Calculated properties

Formula; Space group; Method; Remark; Result
CuAg2Al; I4/mmm; HSE06; doubtful: it relaxed to a cell whose proportions differ from the given one's by over 8%; Debye temperature ΘD from the average sound velocity 243.2 K
2H-WTe2; -; r2SCAN+rVV10; without LO-TO splitting; top zone-centre optical mode 247 cm⁻¹
CaNiCuSi; P6_3mc; revTPSS; doubtful: it includes the strain energy of another functional's geometry; enthalpy of formation -0.41 eV atom⁻¹
GaAl4As2Bi3; I-4m2; HSE06; -; calculated band gap 0.64 eV